First-principles data

bare h-La2O3(0001), I atom (bonded to 3 La of the surface) of reacted SiH2I2 (split into H2ISi (on La and O) and I (on La)), surface coverage 0.83 nm⁻² | r2SCAN ΔSCF on r2SCAN+rVV10 geometries (remark: not checked against measurements; other products may be lower; a little less sure, as it converged slowly) | core-level I 3d5/2 binding-energy shift (relative to I bonded to Si in gaseous SiH2I2): -3.19 eV | final-state (screening) part of the I 3d5/2 shift (relative to I bonded to Si in gaseous SiH2I2): -1.34 eV
pristine p(2×2)-reconstructed Ge(100) with buckled dimers, I atom (in I2Si; bonded to Si, and to Ge of the surface; one of 2 alike) of reacted SiI4 (split into I2Si (on Ge) and 2 × I (on Ge)), surface coverage 0.78 nm⁻² | r2SCAN ΔSCF on r2SCAN+rVV10 geometries (remark: not checked against measurements; other products may be lower) | core-level I 3d5/2 binding-energy shift (relative to I bonded to Si in gaseous SiI4): -1.92 eV | initial-state part of the I 3d5/2 shift (relative to I bonded to Si in gaseous SiI4): 0.24 eV | final-state (screening) part of the I 3d5/2 shift (relative to I bonded to Si in gaseous SiI4): -2.16 eV
amorphous SiO2 slab with 2.1 –OSiMe3/nm² and 2.1 OH/nm² on its surface, I atom (bonded to Hf; one of 4 alike) of intact adsorbed HfI4, surface coverage 0.69 nm⁻² | r2SCAN ΔSCF on r2SCAN+rVV10 geometries (remark: not checked against measurements; one small patch, and a learned potential made the glass; the surface is metastable, as it has a lower form) | core-level I 3d5/2 binding-energy shift (relative to I bonded to Hf in gaseous HfI4): -2.50 eV | initial-state part of the I 3d5/2 shift (relative to I bonded to Hf in gaseous HfI4): -1.75 eV | final-state (screening) part of the I 3d5/2 shift (relative to I bonded to Hf in gaseous HfI4): -0.75 eV
W(110) (clean surface), I atom (bonded to 3 W of the surface) of reacted TiI4 (split into I3Ti (on W) and I (on W)), surface coverage 0.88 nm⁻² | PBEsol ΔSCF on r2SCAN+rVV10 geometries (remark: not checked against measurements; other products may be lower) | core-level I 3d5/2 binding-energy shift (relative to I bonded to Ti in gaseous titanium tetraiodide, after adding the adsorbate-free surface's work function): -0.80 eV
Rh(111) (clean surface), I atom (in I3Ti; bonded to Ti, and to 3 Rh of the surface; one of 2 alike) of reacted TiI4 (split into I3Ti (on Rh) and I (on Rh)), surface coverage 1.01 nm⁻² | RPBE ΔSCF on r2SCAN+rVV10 geometries (remark: not checked against measurements; other products may be lower) | core-level I 3d5/2 binding-energy shift (relative to I bonded to Ti in gaseous titanium tetraiodide, after adding the adsorbate-free surface's work function): -1.24 eV
bare TiN(100) surface, I atom (bonded to Ti of the surface) of reacted HI (split into I (on Ti) and H (on Ti)), surface coverage 0.86 nm⁻² | RPBE ΔSCF on r2SCAN+rVV10 geometries (remark: not checked against measurements; other products may be lower) | core-level I 3d5/2 binding-energy shift (relative to I bonded to H in gaseous HI, after adding the adsorbate-free surface's work function): -5.88 eV